DFT results

amorphous In-Ga-Zn oxide (In:Ga:Zn = 3:2:1), Ga atom (bonded to 6 O; to 5 O without the defect; 2.46 Å from the defect) at interstitial H (charge -1; as a hydroxyl; nearest metals Zn at 2.4 Å, Ga at 2.4 Å, Ga at 2.5 Å, Ga at 2.7 Å and In at 2.9 Å) / DFT (r2SCAN) (remark: not checked against measurements; a learned potential made the glass; metals trap two of the electrons, and in HSE06 such forms are almost never as stable as charge +1; includes a lasting rearrangement of the glass; without the cell's charged background, about 0.2 eV higher per unit of positive charge; with the core hole its sign may differ) / Ga 1s binding energy shift without final-state effects, relative to the Ga average in the defect-free film: -0.27 eV / initial-state Ga 1s core-level binding energy shift relative to the same atom in the defect-free structure: -0.31 eV
alpha-cristobalite SiO$_2$ (101) surface carrying 4.9 × 10¹⁴ single silanols/cm², loss peak (mostly the O-H stretch of weakly hydrogen-bonded OH bonded to Si) in the infrared difference spectrum (after less before, reacting groups only, field normal to the surface, 20 cm-1 line width) of the step Zr-O-H* + HfCl4 → Zr-O-HfCl3* + HCl (earlier: ZrCl4 binds at O-H and loses Cl as HCl, then H2O replaces the grafted group's Cl with OH, releasing HCl (three times)), cell area 1.6 nm² / r2SCAN+rVV10 (remark: not checked against measurements; the product may have lower forms) / loss of infrared intensity per cell, expressed as that of a single line of equal height: 3.8 km/mol